Computed values

GGA-PBE predicts that the neutral carbon vacancy (site 3 of 5) in SnSi4C5 [P3m1] (30 atoms/cell) has an average outward displacement of the defect's nearest neighbors of -0.102 Å and a largest displacement of a host atom of 0.163 Å.

GGA-PBEsol predicts that iron incorporated on the zinc sublattice (site 2 of 2) in MgCdZn2O4 [Cm] (1 of 8 replaced) (remark: doubtful: it includes the strain energy of another functional's geometry) has a ΔE_sub of 1.2 eV.